formula	system	method	remark	d_W-H [angstrom]	smallest bonded W–W distance [angstrom]	longest W-W bond distance [angstrom]	W–C(ads) bond length [angstrom]
bare W(110)	surface W atom (bonded to H and 10 W, and to C of the adsorbate; level with the adsorbate-free surface's top heavy atom; one of 5 alike) beside the adsorbed product of the step AlMe* → Al* + Me* (earlier: AlMe3 monomer dissociates at its bond to Me, then the fragment gives Me to the face), coverage 0.88 per nm²	r2SCAN+rVV10	the product may have lower forms	2.21	2.70	3.15	2.43